* Li2TiSiO5 (P4/nmm), gap: HSE06, wavelength: 589, thickness: 500: r2SCAN with independent particles and HSE06's gap, at 589 nm refractive index at 589 nm, if that lies below the direct gap 1.83, birefringence at 589 nm, if that lies below the direct gap 0.090
* Li3Mn2O5 (P-1), gap: HSE06, wavelength: 589, thickness: 500: r2SCAN+U with independent particles and HSE06's gap, at 589 nm refractive index at 589 nm, if that lies below the direct gap 2.48, birefringence at 589 nm, if that lies below the direct gap 0.455
* ZnPdTeO$_{6}$ (P312), gap: HSE06, wavelength: 589, thickness: 500: r2SCAN with independent particles and HSE06's gap, at 589 nm refractive index at 589 nm, if that lies below the direct gap 2.45, birefringence at 589 nm, if that lies below the direct gap 0.292
* CdSeO3 (Pnma), gap: HSE06, wavelength: 589, thickness: 500: r2SCAN with independent particles and HSE06's gap, at 589 nm refractive index at 589 nm, if that lies below the direct gap 2.01, birefringence at 589 nm, if that lies below the direct gap 0.136
* Pb3O4 (P42/mbc), gap: HSE06, wavelength: 589, thickness: 500: r2SCAN with independent particles and HSE06's gap, at 589 nm refractive index at 589 nm, if that lies below the direct gap 2.47, birefringence at 589 nm, if that lies below the direct gap 0.105
* Y(BH4)Br2 (I222), gap: G0W0, wavelength: 589, thickness: 500: r2SCAN+rVV10 with independent particles and G0W0's gap, at 589 nm refractive index at 589 nm, if that lies below the direct gap 1.79, birefringence at 589 nm, if that lies below the direct gap 0.080
* Rb$_{2}$NaLiTe$_{2}$ (P$\bar{4}$m2), gap: HSE06, wavelength: 589, thickness: 500: r2SCAN+rVV10 with independent particles and HSE06's gap, at 589 nm refractive index at 589 nm, if that lies below the direct gap 2.18, birefringence at 589 nm, if that lies below the direct gap 0.015
* ZrSnCl$_{6}$ (P$\bar{3}$1c), gap: HSE06, wavelength: 589, thickness: 500: r2SCAN with independent particles and HSE06's gap, at 589 nm refractive index at 589 nm, if that lies below the direct gap 2.05, birefringence at 589 nm, if that lies below the direct gap 0.216
* Sr$_{3}$Ca$_{3}$P$_{4}$ (P3m1), gap: HSE06, wavelength: 589, thickness: 500: r2SCAN with independent particles and HSE06's gap, at 589 nm refractive index at 589 nm, if that lies below the direct gap 2.75, birefringence at 589 nm, if that lies below the direct gap 0.063
* TlCa2TaO6 (P21/c), gap: HSE06, wavelength: 589, thickness: 500: r2SCAN+rVV10 with independent particles and HSE06's gap, at 589 nm refractive index at 589 nm, if that lies below the direct gap 2.16, birefringence at 589 nm, if that lies below the direct gap 0.038
* ZnNH (Cc), gap: G0W0, wavelength: 589, thickness: 500: r2SCAN with independent particles and G0W0's gap, at 589 nm refractive index at 589 nm, if that lies below the direct gap 2.13, birefringence at 589 nm, if that lies below the direct gap 0.218
* MnPO$_{3}$F (P6$_{3}$mc), gap: HSE06, wavelength: 589, thickness: 500: r2SCAN+rVV10 with independent particles and HSE06's gap, at 589 nm refractive index at 589 nm, if that lies below the direct gap 1.63, birefringence at 589 nm, if that lies below the direct gap 0.002